Q: What does DFT (PBEsol) give for the band of the O-H stretch of hydrogen-bonded OH bonded to Si (one mode per cell) at the reacting site after the step O-H* + SiPh(OMe)3 → O-SiPh(OMe)2* + MeOH on amorphous SiO2 with 4.1 OH per nm² (1.5 nm² cell) (remark: not checked against measurements; one small patch, and a learned potential made the glass; the product may have lower forms)?
A: The infrared intensity (per cell, field normal to the surface) is 270 km/mol.